Ta₂Hf₂MoZr₃C₄N₄ in C2/m
functional: HSE06
remark: doubtful: it includes the strain energy of another functional's geometry
energy of formation: -1.18 eV per atom

FeSi in Pm-3m, point defect Sn_Fe, x_Sn = 12.5%
functional: r2SCAN
density of states within about 0.4 eV of the Fermi level: 0.478 states/eV per atom
spin polarisation near the Fermi level: 20.55 %
net spin moment of the cell: 5.92 μB
largest spin moment on one atom: 1.242 μB

Pt₂Y₇Se₂ in Imm2, (010) face, 15.1 Å thick
functional: optB88-vdW
remark: doubtful: it includes the strain energy of another functional's geometry
surface energy: 1.56 J/m²

Co₃Ru₂, film with its surfaces parallel to the (100) planes, around 11 Å thick, {211} surface in the parent cubic setting, substitutional Ag on the outermost Ru sites
functional: PBEsol+DMFT
largest lasting moment of a d shell in the paramagnet: 0.798 μB
largest instantaneous moment of a d shell: 1.652 μB
mass enhancement of the quasiparticles: 1.942

RhMo₂V₃ in P4/mmm, (101) face, 5.7 Å thick
functional: HISS
work function: 3.63 eV

Mg2GaGe in P21/m
functional: r2SCAN
density of states within about 0.2 eV of the Fermi level: 0.191 states/eV per atom

Co₄FeCr₃ in Fmm2
functional: r2SCAN
remark: doubtful: it includes the strain energy of another functional's geometry
energy of mixing from CrCo and FeCo in the Pmma structure: 43.35 meV/atom

RhMn₃N in P-4m2, point defect Ni_Rh, 1 of 8 replaced
functional: PBEsol
density of states within about 0.4 eV of the Fermi level: 0.780 states/eV per atom
spin polarisation near the Fermi level: -0.98 %
net spin moment of the cell: 0.233 μB
largest spin moment on one atom: 2.291 μB

Rb2AgFeF6 in Fm-3m, Hg substituting for Ag, 1 in 4
functional: HSE06
remark: not the ground state
computed gap between filled and empty levels: 1.020 eV
largest spin moment on one atom: 4.324 μB

GaCo₄Y₄ in C2/m, (010) face, 6.0 Å thick
functional: HSE06
density of states within about 0.2 eV of the Fermi level: 0.420 states/eV per atom
spin polarisation near the Fermi level: 1.07 %
largest spin moment on one atom: 1.928 μB

In₅Sc₃ in Cmmm, point defect Ga_In (site 3 of 3), 1 of 20 replaced
functional: optPBE-vdW
remark: doubtful: it includes the strain energy of another functional's geometry
substitution energy: -0.10 eV

MgCuO2 in Cmme
functional: mTASK
density of states within about 0.4 eV of the Fermi level: 0.257 states/eV per atom

ordered Rb₀.₂Na₀.₈I in C2/m
functional: HSE06
volume: 37.6 Å³ per atom

Ti₄CdMg₃N₈ in P1
functional: optB88-vdW
hole mass (harmonic mean over directions): 0.943 m_e

Pb₂NaLiCl₆ in R3
functional: r2SCAN
volume: 26.4 Å³ per atom

Zn₆Hg₂Se₅STe₂ in P1, distant dopant pair
functional: PBEsol
remark: doubtful: the reference from which the result counts may be unsound
interaction energy of the pair (negative for attraction): -0.101 eV

Bi₂CuPd₉ in P4/mmm, point defect Cu_Bi (q = 0), 24-atom host supercell, chemical potentials taken from the elemental phases
functional: N12
remark: doubtful: it includes the strain energy of another functional's geometry
defect formation energy: 1.63 eV

Sc₄GeS₂ in P2₁/m, point defect V_Sc (q = 0) (next to 2 Ge, 3 S and 1 Sc), 28-atom simulation cell
functional: HSEsol
density of states within about 0.4 eV of the Fermi level: 0.452 states/eV per atom

SrIr2P2 in P32, Ru substituting for Ir (site 1 of 2), 1 in 18
functional: r2SCAN
lattice constant a: 6.729 Å
lattice constant c: 7.109 Å
mean distance from the doped site to its 4 nearest neighbours: 2.340 Å
change in volume per atom: -0.101 %

Ga₂In₄Te₃Se₃ in Cm
functional: PET-OMat-S+D3(BJ) (machine-learned potential)
shear modulus (Hill average): 15.21 GPa
Young's modulus (Hill average): 38.35 GPa
Poisson's ratio (Hill average): 0.261

α-GaAgO₂, point defect Sb_Ga, 1 of 7 replaced
functional: HSE06
computed widest gap near the Fermi level: 1.115 eV
computed gap between filled and empty levels: 0.000 eV
measured: undoped GaAgO2 (α, R-3m): band gap = 2.4 eV

Zn₁₂CoMg in C2/m, (110) face, 11.7 Å thick
functional: r2SCAN
surface energy: 1.19 J/m²

Pt₂Te₃ in C2/m, point defect Ge_Pt (next to 3 Pt and 3 Te), 1 of 12 replaced
functional: HSE06
substitution energy: 1.53 eV

PtNp in Cmcm
functional: LDA
net moment: 1.90 μB per atom